Calculations on Ge0.875Sn0.125/Si0.40625Ge0.59375 on Ge(001) with HSE06+SOC yield a conduction band lineup (Si0.40625Ge0.59375 measured from Ge0.875Sn0.125) of -0.165 eV, a valence band lineup (Ge0.875Sn0.125 measured from Si0.40625Ge0.59375) of 0.492 eV and a computed bandgap of Si0.40625Ge0.59375 of 0.710 eV.
With HSE06+SOC, we obtain for AlSb/In0.5Al0.5As0.5625Sb0.4375 on GaSb(110) a conduction band lineup (In0.5Al0.5As0.5625Sb0.4375 measured from AlSb) of -0.598 eV, a valence band lineup (AlSb measured from In0.5Al0.5As0.5625Sb0.4375) of 0.119 eV, a computed bandgap of AlSb of 1.43 eV and a computed bandgap of In0.5Al0.5As0.5625Sb0.4375 of 0.954 eV.
With HSE06+SOC, we obtain for Zn0.5Cd0.5Se/Cd0.375Mg0.625S0.8125Se0.1875 on InP(001) a conduction band lineup (Cd0.375Mg0.625S0.8125Se0.1875 measured from Zn0.5Cd0.5Se) of 0.474 eV, a valence band lineup (Zn0.5Cd0.5Se measured from Cd0.375Mg0.625S0.8125Se0.1875) of 0.821 eV, a computed bandgap of Zn0.5Cd0.5Se of 1.75 eV and a computed bandgap of Cd0.375Mg0.625S0.8125Se0.1875 of 3.05 eV.
With HSE06+SOC, we obtain for the GaAs/In0.125Al0.875As0.75P0.25 heterojunction grown on GaAs(110) a conduction band lineup (In0.125Al0.875As0.75P0.25 measured from GaAs) of 0.0673 eV, a valence band lineup (GaAs measured from In0.125Al0.875As0.75P0.25) of 0.566 eV, a computed bandgap of GaAs of 1.30 eV and a computed bandgap of In0.125Al0.875As0.75P0.25 of 1.94 eV.
With HSE06+SOC, we obtain for the InxAl1−xAs (x = 0.0625)/ZnSe heterojunction grown on GaAs(110) (remark: this method failed a lab check: barrier for electrons) a conduction band lineup (ZnSe measured from In0.0625Al0.9375As) of -0.174 eV.
Calculations on the GaSb/In0.1875Ga0.8125As0.1875Sb0.8125 heterojunction grown on GaSb(001) with HSE06+SOC yield a conduction band lineup (In0.1875Ga0.8125As0.1875Sb0.8125 measured from GaSb) of -0.296 eV, a valence band lineup (GaSb measured from In0.1875Ga0.8125As0.1875Sb0.8125) of 0.0507 eV, a computed bandgap of GaSb of 0.589 eV and a computed bandgap of In0.1875Ga0.8125As0.1875Sb0.8125 of 0.344 eV.
With HSE06+SOC, we obtain for the InxGa1−xAs (x = 0.25)/GaAs1−xSbx (x = 0.4375) heterojunction grown on GaAs(001) a conduction band lineup (GaAs0.5625Sb0.4375 measured from In0.25Ga0.75As) of 0.390 eV, a valence band lineup (In0.25Ga0.75As measured from GaAs0.5625Sb0.4375) of -0.474 eV, a computed bandgap of In0.25Ga0.75As of 0.950 eV and a computed bandgap of GaAs0.5625Sb0.4375 of 0.866 eV.
Calculations on SrSnO3/Sr0.5Ca0.5SnO3 on PbSnO3(001) with a dielectric-dependent hybrid+SOC (remark: this method failed a lab check: barrier for electrons) yield a conduction band lineup (Sr0.5Ca0.5SnO3 measured from SrSnO3) of 0.0855 eV.
Calculations on the InxGa1−xAs (x = 0.125)/In0.5625Al0.25Ga0.1875As0.1875P0.8125 heterojunction grown on GaAs(001) with HSE06+SOC yield a conduction band lineup (In0.5625Al0.25Ga0.1875As0.1875P0.8125 measured from In0.125Ga0.875As) of 0.343 eV, a valence band lineup (In0.125Ga0.875As measured from In0.5625Al0.25Ga0.1875As0.1875P0.8125) of 0.500 eV, a computed bandgap of In0.125Ga0.875As of 1.09 eV and a computed bandgap of In0.5625Al0.25Ga0.1875As0.1875P0.8125 of 1.93 eV.
With HSE06+SOC, we obtain for the InxGa1−xAs (x = 0.3125)/In0.9375Al0.0625As0.375P0.625 heterojunction grown on In0.75Al0.25As(001) a conduction band lineup (In0.9375Al0.0625As0.375P0.625 measured from In0.3125Ga0.6875As) of 0.245 eV, a valence band lineup (In0.3125Ga0.6875As measured from In0.9375Al0.0625As0.375P0.625) of 0.394 eV, a computed bandgap of In0.3125Ga0.6875As of 0.364 eV and a computed bandgap of In0.9375Al0.0625As0.375P0.625 of 1.00 eV.
With a dielectric-dependent hybrid+SOC, we obtain for the β-Al0.25In0.5Ga1.25O3/β-(InxGa1−x)2O3 (x = 0.125) heterojunction grown on β-Al0.25In0.5Ga1.25O3(010) a conduction band lineup (β-In0.25Ga1.75O3 measured from β-Al0.25In0.5Ga1.25O3) of 0.00547 eV, a computed bandgap of β-Al0.25In0.5Ga1.25O3 of 4.54 eV and a computed bandgap of β-In0.25Ga1.75O3 of 4.65 eV.
Calculations on the CdxMg1−xSe (x = 0.5625)/MgS heterojunction grown on MgS0.375Se0.625(001) with HSE06+SOC yield a conduction band lineup (MgS measured from Cd0.5625Mg0.4375Se) of 1.00 eV, a valence band lineup (Cd0.5625Mg0.4375Se measured from MgS) of 1.16 eV, a computed bandgap of Cd0.5625Mg0.4375Se of 2.17 eV and a computed bandgap of MgS of 4.33 eV.